First-principles data

| formula | case | theory | remark | result |
|---|---|---|---|---|
| bare C54-TiSi2(001) | reaction Ru(tmm)(CO)3 → Ru(CO)3* + tmm* (Ru(tmm)(CO)3 = tricarbonyl(trimethylenemethane)ruthenium), 1.57 nm² cell | r2SCAN+rVV10 | this method missed its lab check on barriers; from a constrained structure, not a true saddle; the slab has a lower form | transition-state energy relative to the adsorbed state 0.27 eV; ΔETS (vs. separated reactants) -2.71 eV |
| silicon (100)-(2×1) with a single hydrogen on each dimer atom | etch step (*Si)2(*SiH)GeF + HF(g) → (*Si)2GeF2 + *SiH2 (HF breaking the Ge-Si dimer bond; Ge in place of the reacting Si atom), 1.18 nm² cell | r2SCAN+rVV10 | this method missed its lab check on barriers | intrinsic barrier from the adsorbed state 1.56 eV; apparent activation barrier relative to the separated reactants 1.07 eV; reverse activation energy 1.80 eV |
| α-cristobalite SiO2(101) with 4.9 OCH3 per nm² | reaction BuSH → SBu* + H* (by S-H scission, opening one of the surface's Si-O bonds; BuSH = butanethiol), 1.63 nm² cell | HSE06-D3(BJ)//r2SCAN+rVV10 | r2SCAN+rVV10 missed its lab check on barriers | transition-state energy relative to the adsorbed state 1.95 eV; ΔETS (vs. separated reactants) 1.44 eV |
| amorphous Ta2O5 surface bearing 4.7 OH groups per nm² | reaction O-H* + HfCpCl3 → O-Hf(C5H5)Cl2* + HCl (HfCpCl3 = trichloro(cyclopentadienyl)hafnium), 1.27 nm² cell | r2SCAN+rVV10 | this method missed its lab check on barriers; includes a surface proton's move; one patch of a glass that a learned potential made; other bonds change too; the slab has a lower form | transition-state energy relative to the adsorbed state 1.01 eV |
| NH2/NH3-terminated AlN(0001), with NH2 on 3/4 and NH3 on 1/4 of the topmost Al atoms | reaction N-H* + hexyne → N-(hexyne·H)* (hexyne = 3-hexyne), 1.00 nm² cell | ωB97M-V//r2SCAN+rVV10 | r2SCAN+rVV10 missed its lab check on barriers; a higher saddle may lie on the way; a lower path may exist; the polar slab has an unscreened field | transition-state energy relative to the adsorbed state 2.23 eV; ΔETS (vs. separated reactants) 1.63 eV |
| Ge(111), with one H on each top Ge atom | reaction Ge-H* + HfCl4 → Ge-HfCl3* + HCl (ligand exchange on a hydrogen-ended surface), 1.25 nm² cell | rev-vdW-DF2//r2SCAN+rVV10 | not checked against measurements | forward reaction barrier from the adsorbed state 1.68 eV; relative energy of the transition state (zero = separated reactants) 1.31 eV; reverse activation barrier measured from the adsorbed final state 0.36 eV; overall energy barrier including desorption (largest rise from any state to a later one) 1.68 eV |
| amorphous HfO2 with 6.7 OH per nm² | reaction C4H12NOSi* + H* → C4H13NOSi at a full inhibitor layer of bis(dimethylamino)dimethylsilane (bound by SiMe2(NMe2)2 + H* → SiC4H12N* + C2H7N; 1.7 per nm²), 1.19 nm² cell | r2SCAN+rVV10 | this method missed its lab check on layers' densities and losses; one patch of a glass that a learned potential made | activation energy 1.00 eV; reaction energy excluding product desorption 0.96 eV; ΔE_rxn to the separated products 2.64 eV; desorption energy of the gaseous by-product 1.69 eV |
| Si(001)-(2×1):H with one Ge atom at the nearest non-bonded equivalent top-layer site to the reaction site | reaction H* + H* → H2(g) (recombinative desorption) at neighbouring atoms of two dimers in one row (Si-H and Si-H), 2.36 nm² cell | r2SCAN+rVV10 | this method missed its lab check on barriers | activation barrier 2.33 eV; reverse activation barrier measured from the adsorbed final state 0.07 eV; overall energy barrier including desorption (largest rise from any state to a later one) 2.33 eV |
| 4H-SiC(000-1), otherwise H-terminated | reaction SiH4(g) → SiH3* + H* (dissociative adsorption) at two neighbouring top atoms (bare C and bare C), 0.98 nm² cell | HSE06-D3(BJ)//r2SCAN+rVV10 | r2SCAN+rVV10 missed its lab check on barriers; a spin crossing wasn't calculated; its electronic state is in doubt | forward reaction barrier from the adsorbed state 0.26 eV; relative energy of the transition state (zero = separated reactants) -0.12 eV; reverse activation energy 4.58 eV; effective energy barrier (largest climb from any state to any later state on the path) 0.26 eV |
| hydroxylated α-Al2O3(0001), with 15.3 bridging OH per nm² | reaction O-H* + O-SiCl3* → (O)2SiCl2* + HCl (later ligand exchange; following O-H* + SiCl4 → O-SiCl3* + HCl; the grafted Si is bonded to one O of the surface), 1.37 nm² cell | r2SCAN+rVV10 | this method missed its lab check on barriers | activation barrier 0.65 eV; reverse activation barrier measured from the adsorbed final state 0.27 eV; overall energy barrier including desorption (largest rise from any state to a later one) 0.91 eV |
| (0001) surface of GaN, hydrogen-terminated away from the reaction site | reaction CH3* + H* → CH4(g) (recombinative desorption) at two neighbouring top atoms (B-CH3 and Ga-H), H on three top atoms in four, 1.05 nm² cell | HSE06-D3(BJ)//r2SCAN+rVV10 | r2SCAN+rVV10 missed its lab check on barriers | forward barrier from an intermediate state 2.47 eV; reverse reaction barrier measured from an intermediate 2.62 eV |
| clean (10-10)-oriented AlN surface | reaction Be (adatom) + Al (top layer) → Be (top layer) + Al (adatom) (an adatom's exchange into the top layer), 1.23 nm² cell | ωB97M-V//r2SCAN+rVV10 | not checked against measurements | activation barrier 1.19 eV; reverse activation energy 1.93 eV |
| pristine (100) surface of TiN | reaction RuCp2 → C10H9Ru* + H* (by C-H scission, with the H going to the surface's N; RuCp2 = bis(cyclopentadienyl)ruthenium) at a full inhibitor layer of 3-hexyne (bound by hexyne → C6H9* + ½ H2; 2.8 per nm²), 1.78 nm² cell | r2SCAN+rVV10 | not checked against measurements; a spectator ligand has slipped on or left its metal; an unconfirmed saddle; its electronic state is in doubt | transition-state energy relative to the adsorbed state 3.31 eV |
| bare Cu(111) | reaction OctSH → C8H17S* + H* (by S-H scission; OctSH = 1-octanethiol), 1.48 nm² cell | RPBE//r2SCAN+rVV10 | r2SCAN+rVV10 missed its lab check on barriers | transition-state energy relative to the adsorbed state 0.66 eV; ΔETS (vs. separated reactants) 1.19 eV |
| model native oxide of Cu: Cu2O(100), bridging OH coverage 5.6 per nm² | reaction Ru(cymene)(chd) → Ru(cymene)* + chd (with one of the surface's OH pulled off it and onto the Ru in the product's settled form; Ru(cymene)(chd) = (1,3-cyclohexadiene)(p-cymene)ruthenium), 1.43 nm² cell | r2SCAN+rVV10 | this method missed its lab check on barriers; a higher saddle may lie on the way; a lower path may exist; crowded by its periodic images; the saddle may be that of another motion | transition-state energy relative to the adsorbed state 2.53 eV |
| amorphous WO3 surface bearing 4.1 OH groups per square nanometer, a model of the native oxide on W metal | reaction O-H* + Ru(EtCp)2 → O-Ru(EtCp)* + EtCpH (Ru(EtCp)2 = bis(ethylcyclopentadienyl)ruthenium), 1.46 nm² cell | optB88-vdW//r2SCAN+rVV10 | r2SCAN+rVV10 missed its lab check on barriers; a lower path may exist; one patch of a glass that a learned potential made | transition-state energy relative to the adsorbed state 0.96 eV; ΔETS (vs. separated reactants) -0.39 eV |
| fluorinated β-Ga2O3 (010) surface with an F coverage of 11.6 nm⁻² | ligand transfer F* + HCOOH → HCOO* + HF, which hands HCOO to a top Ga atom (originally bonded to 3 F and 2 O), 1.37 nm² cell | HSE06-D3(BJ)//r2SCAN+rVV10 | r2SCAN+rVV10 missed its lab check on barriers; a lower path may exist; the barrier may be largely the molecule's release from another site; the saddle may be that of another motion; the surface is metastable, as it has a lower form | intrinsic barrier from the adsorbed state 1.09 eV; apparent activation barrier relative to the separated reactants -0.42 eV; reverse reaction barrier with the products still adsorbed 1.04 eV |
| bare silicon (001) wafer surface, 2×1 reconstructed | reaction 2 As (top layer) → As2(g) + a dimer vacancy (desorption of a group V dimer) at the two atoms of one dimer (bare As and bare As), 2.36 nm² cell | RPBE//r2SCAN+rVV10 | not checked against measurements; its electronic state is in doubt; no saddle was found | activation barrier 4.25 eV |
| LaF3(0001) | ligand transfer F* + Al(CH3)3 → CH3* + AlF(CH3)2, which hands CH3 to a top La atom (originally bonded to 9 F), 1.33 nm² cell | ωB97M-V//r2SCAN+rVV10 | r2SCAN+rVV10 missed its lab check on barriers; a higher saddle may lie on the way; a lower path may exist | intrinsic barrier from the adsorbed state 1.65 eV; apparent activation barrier relative to the separated reactants 0.10 eV; reverse reaction barrier with the products still adsorbed 0.37 eV |
| OH- and NH-terminated β-Si3N4(0001) (6.0 OH/nm², 6.0 NH/nm²) | reaction OH* + AcOH → OAc* + H2O (AcOH = acetic acid), 1.50 nm² cell | rev-vdW-DF2//r2SCAN+rVV10 | r2SCAN+rVV10 missed its lab check on barriers; the slab has a lower form | transition-state energy relative to the adsorbed state 1.71 eV; ΔETS (vs. separated reactants) 0.98 eV |
| a-SiCN:H with 21 at.% H (modeled as Si46N32C26H28) | reaction Si-H + NH3 → Si-NH2 + H2 of one molecule with one Si-H bond, at the bond with the lowest transition state found | r2SCAN+rVV10 | barely checked against measurements; the glass is a bond-switching model; this glass's gap and easiest reactions may be those of defects; probably about 0.2 eV too low, to judge by coupled cluster on molecules | reaction barrier measured from the molecule's most stable state beside the bond 1.02 eV |
| otherwise H-covered Si(001)-2×1, with one Ga atom in the nearest like top site that isn't bonded to the site | reaction Cl* + H* → HCl(g) (recombinative desorption) at the two atoms of one dimer (Si-Cl and Si-H), no H on Ga, 2.36 nm² cell | RPBE//r2SCAN+rVV10 | r2SCAN+rVV10 missed its lab check on barriers; the saddle may be that of another motion | activation barrier 2.51 eV; reverse activation barrier measured from the adsorbed final state 0.00 eV; overall energy barrier including desorption (largest rise from any state to a later one) 2.51 eV |
| clean (0001) facet of Co | reaction CoCp2 → C10H9Co* + H* (by C-H scission; CoCp2 = bis(cyclopentadienyl)cobalt), 0.84 nm² cell | optB88-vdW//r2SCAN+rVV10 | r2SCAN+rVV10 missed its lab check on barriers; crowded by its periodic images; the adsorbed molecule has a nearly broken bond | transition-state energy relative to the adsorbed state 0.37 eV |
| unpassivated Ru(0001) surface | reaction Ti(NMe2)3* → Ti(NMe2)2* + NMe2* (further dissociation; following Ti(NMe2)4 → Ti(NMe2)3* + NMe2*; the grafted Ti is bonded to three Ru of the surface), 1.01 nm² cell | RPBE//r2SCAN+rVV10 | not checked against measurements | activation barrier 0.70 eV; reverse activation energy 0.14 eV |